DFT results

We ran PET-OMat-S (machine-learned potential) on Nb₆WCN₆ (P3m1) and found that its formation energy is -0.98 eV per atom.